Simulation summary

CrCsF6 [R-3m] was studied in HSE06, where its calculated band gap equals 2.86 eV.
C6H10Ag2I2N2S2 [P-1] was studied in HSE06, where its calculated band gap equals 2.02 eV.